Simulation summary

DFT (r2SCAN) gives Gd on Ga's site in beta-Ga2O3 (space group C2/m) (octahedral Ga site, neutral) an off-centre shift of gadolinium relative to the lattice site of 0.21 Å.